{"compound": "Al₈Fe₄La", "space_group": "I4/mmm", "system": "pressurized to 5 GPa", "method": "r2SCAN", "C13 [GPa]": 51.66, "C33 [GPa]": 300.4, "C44 [GPa]": 70.58, "maximum spin magnetic moment on a single atom [μB]": 2.004, "Poisson's ratio from the Hill-averaged bulk and shear moduli": 0.217, "polycrystalline longitudinal elastic wave velocity vl [km/s]": 7.090}
{"compound": "CrAsSe₄", "space_group": "C2/m", "system": "spin spiral, turn angle 120°", "method": "LDA", "net magnetization [μB per atom]": 0.00}
{"compound": "ScBiGa2O6", "space_group": "P-3", "system": "on the lattice of YScGa2O6", "method": "r2SCAN", "mh* (harmonic average over directions) [m_0]": 1.714}
{"compound": "Ga₂Co₅Mn", "space_group": "I4/mmm", "system": "+2% biaxial strain parallel to (110)", "method": "PET-OMat-S (machine-learned potential)", "strain-induced change in total energy [meV/atom]": 5.116, "⟨σ∥⟩ (tension positive) [GPa]": 3.523}
{"compound": "Ca2HfSe4", "space_group": "P21/m", "method": "HSE06", "theoretical density [g cm⁻³]": 4.759, "mean distance to the closest neighbouring atom [Å]": 2.614, "a-axis length [Å]": 7.085, "b-axis length [Å]": 7.292, "length of lattice vector c [Å]": 8.108, "angle between the a and c axes of the conventional cell [deg]": 106.8}
{"compound": "Ti9Cd3CN2", "space_group": "P-3m1", "method": "HSE06", "enthalpy of formation [eV/atom]": -0.74}
{"compound": "monoclinic CaSi₂O₅", "method": "DD-PBE0", "calculated Eg^dir [eV]": 8.486}
{"compound": "Ca4Ir2Ni2AlGa", "space_group": "C2", "method": "optPBE-vdW", "N(E) within ~0.2 eV of EF [states/eV per atom]": 0.546}
{"compound": "Hf4Se3S", "space_group": "C2", "method": "PBEsol", "modulus of rigidity (Hill average) [GPa]": 87.15, "Hill-averaged Young's modulus [GPa]": 218.3, "Poisson's ratio from the Hill-averaged bulk and shear moduli": 0.252, "polycrystalline longitudinal elastic wave velocity vl [km/s]": 4.855, "transverse elastic wave velocity in the polycrystal [km/s]": 2.795, "ΘD (elastic) [K]": 350.7}
{"compound": "Mn2Ru3Pt2Ni3", "space_group": "P4/mmm", "method": "r2SCAN", "remark": "doubtful", "mean atomic volume [Å3/atom]": 13.2}
{"compound": "Sc2CrMnCSi2", "space_group": "Cm", "system": "Cm order with 100% unlike pairs", "method": "PBEsol+DMFT", "calculated energy gap [eV]": 0.00}
{"compound": "L12 Pd₃Cr", "method": "RPA@PBEsol", "remark": "doubtful: it includes the strain energy of another functional's geometry", "enthalpy of formation [eV/atom]": -0.16}
{"compound": "AlAgYLa", "space_group": "P4mm", "method": "PBEsol", "calculated energy gap [eV]": 0.00}
{"compound": "Ga₃N₂P", "space_group": "R32", "method": "HSE12s", "remark": "doubtful", "mh* (harmonic average over directions) [m_0]": 1.910}
{"compound": "VWO₄", "space_group": "I4₁md", "system": "uniaxial [100] strain of +1.5%", "method": "PBEsol", "N(E) within ~0.4 eV of EF [states/eV per atom]": 0.408, "strain-induced change in total energy [meV/atom]": 2.760, "uniaxial stress (tension positive) [GPa]": 6.163}
{"compound": "GaB3N4", "space_group": "Imm2", "method": "r2SCAN+D4", "remark": "doubtful", "mh* (harmonic average over directions) [m_0]": 0.737}